Formula  Case  Theory  Remark  Result
adsorbate-free monoclinic WO3(001) surface  ordered monolayer of the carboxylic acid C7H5F9O2 (R-COOH → RCOO* + H*, R = 1H,1H,2H,2H-perfluorohexyl, H* on a surface anion)  rev-vdW-DF2  not checked against measurements; a small difference, which magnifies errors; at one density or more, protons moved, so the layer isn't quite the equation's product  incremental reaction energy per added molecule (1.84 → 3.69 nm⁻², negative if exothermic) -1.8 eV
clean Ru(10-10)  ordered monolayer of the thiol C12H26S (R-SH → RS* + ½ H2, R = dodecyl)  optB88-vdW on rev-vdW-DF2 geometries  not checked against measurements; a small difference, which magnifies errors  incremental reaction energy per added molecule (3.49 → 4.36 nm⁻², negative if exothermic) -4.2 eV
clean Al(111)  ordered monolayer of the thiol C12H10S (R-SH → RS* + ½ H2, R = biphenyl-4-yl)  BEEF-vdW on rev-vdW-DF2 geometries  not checked against measurements; a thicker slab binds a little more weakly; a small difference, which magnifies errors  incremental reaction energy per added molecule (3.63 → 4.15 nm⁻², negative if exothermic) -0.7 eV; incremental reaction energy per added molecule (4.15 → 4.84 nm⁻², negative if exothermic) 0.0 eV
uncovered (110) surface of TiO2 with the rutile structure  ordered monolayer of the phosphonic acid C11H25O4P (R-PO(OH)2 → RPO3H* + H*, R = 11-hydroxyundecyl, H* on a surface anion)  r2SCAN+rVV10 on rev-vdW-DF2 geometries  not checked against measurements; sensitive to the slab's thickness; a small difference, which magnifies errors; at one density or more, not every molecule is bonded to the surface; at one density or more, protons moved, so the layer isn't quite the equation's product  incremental reaction energy per added molecule (3.49 → 5.23 nm⁻², negative if exothermic) -1.8 eV
clean Ta(110)  ordered monolayer of the alcohol C18H38O (R-OH → RO* + ½ H2, R = octadecyl)  rev-vdW-DF2  not checked against measurements; a small difference, which magnifies errors  incremental reaction energy per added molecule (3.72 → 4.35 nm⁻², negative if exothermic) -3.1 eV; incremental reaction energy per added molecule (4.35 → 5.21 nm⁻², negative if exothermic) -3.4 eV
clean Ni(111)  ordered monolayer of the sulfonic acid C8H18O3S (R-SO3H → RSO3* + ½ H2, R = octyl)  BEEF-vdW on rev-vdW-DF2 geometries  not checked against measurements; a small difference, which magnifies errors  incremental reaction energy per added molecule (3.21 → 3.85 nm⁻², negative if exothermic) -0.4 eV; incremental reaction energy per added molecule (3.85 → 4.81 nm⁻², negative if exothermic) -1.2 eV
clean Ir(111)  ordered monolayer of the amine C4H11N (R-NH2 → RNH2*, R = butyl)  BEEF-vdW on rev-vdW-DF2 geometries  not checked against measurements; a thicker slab probably binds a little more strongly; a small difference, which magnifies errors  incremental reaction energy per added molecule (3.93 → 4.49 nm⁻², negative if exothermic) -0.7 eV; incremental reaction energy per added molecule (4.49 → 5.24 nm⁻², negative if exothermic) -0.3 eV
4H-SiC(0001), with one OH on each top Si atom  ordered monolayer of the silanetriol C6H3F5O3Si (O-H* + R-Si(OH)3 → O-Si(OH)2R* + H2O, R = pentafluorophenyl)  BEEF-vdW on rev-vdW-DF2 geometries  not checked against measurements; on the hexagonally stacked one of this polytype's two terraces; the silanes aren't cross-linked; a small difference, which magnifies errors  incremental reaction energy per added molecule (3.05 → 3.49 nm⁻², negative if exothermic) 3.8 eV; incremental reaction energy per added molecule (3.49 → 4.07 nm⁻², negative if exothermic) 3.0 eV
clean Ti(0001)  ordered monolayer of the amine C18H39N (R-NH2 → RNH2*, R = octadecyl)  optB88-vdW on rev-vdW-DF2 geometries  not checked against measurements; r2SCAN+rVV10's magnetism here may be an artefact; a small difference, which magnifies errors; at one density or more, without spin, though the layer may be magnetic  incremental reaction energy per added molecule (3.85 → 4.49 nm⁻², negative if exothermic) -2.9 eV; incremental reaction energy per added molecule (4.49 → 5.39 nm⁻², negative if exothermic) -2.6 eV
uncovered (110) surface of SnO2 with the rutile structure  ordered monolayer of the phosphonic acid C6H6F9O3P (R-PO(OH)2 → RPO3H* + H*, R = 1H,1H,2H,2H-perfluorohexyl, H* on a surface anion)  rev-vdW-DF2  not checked against measurements; sensitive to the slab's thickness; a small difference, which magnifies errors; at one density or more, a proton has passed between the heads, so the equation gives their average form; at one density or more, protons moved, so the layer isn't quite the equation's product  incremental reaction energy per added molecule (2.33 → 3.11 nm⁻², negative if exothermic) -1.9 eV
clean Re(0001)  ordered monolayer of the carboxylic acid C5H10O2 (R-COOH → RCOO* + ½ H2, R = butyl)  rev-vdW-DF2  not checked against measurements; a small difference, which magnifies errors  incremental reaction energy per added molecule (3.81 → 4.36 nm⁻², negative if exothermic) -2.2 eV; incremental reaction energy per added molecule (4.36 → 5.08 nm⁻², negative if exothermic) -1.4 eV
bare TiN(100) surface  ordered monolayer of the alcohol C12H26O (R-OH → RO* + ½ H2, R = dodecyl)  BEEF-vdW on rev-vdW-DF2 geometries  not checked against measurements; a small difference, which magnifies errors  incremental reaction energy per added molecule (3.20 → 3.74 nm⁻², negative if exothermic) -2.1 eV; incremental reaction energy per added molecule (3.74 → 4.48 nm⁻², negative if exothermic) -2.2 eV
bare CoSi2(111), ending in a Si-Co-Si trilayer  ordered monolayer of the carboxylic acid C19H38O2 (R-COOH → RCOO* + ½ H2, R = octadecyl)  BEEF-vdW on rev-vdW-DF2 geometries  not checked against measurements; a small difference, which magnifies errors  incremental reaction energy per added molecule (3.28 → 4.10 nm⁻², negative if exothermic) -2.7 eV; incremental reaction energy per added molecule (4.10 → 5.47 nm⁻², negative if exothermic) 7.3 eV
bare TiC(100)  ordered monolayer of the carboxylic acid C9H18O2 (R-COOH → RCOO* + ½ H2, R = octyl)  rev-vdW-DF2  not checked against measurements; a small difference, which magnifies errors  incremental reaction energy per added molecule (3.57 → 4.29 nm⁻², negative if exothermic) -1.7 eV; incremental reaction energy per added molecule (4.29 → 5.36 nm⁻², negative if exothermic) -1.2 eV